At the r2SCAN on r2SCAN+rVV10 geometries level, a surface Mo atom (bonded to O and 10 Mo, and to N of the adsorbate; 1.0 Å below the adsorbate-free surface's top heavy atom) beside intact adsorbed NH3 on Mo(110) slab with a p(2×1) array of O adatoms in threefold-coordinated hollows (½ monolayer) (adsorbate coverage of 0.89 per nm²) shows a ground-state q_Bader(Mo) of 0.53 e and a final-state Bader charge of Mo, including the core-hole charge of 0.09 e.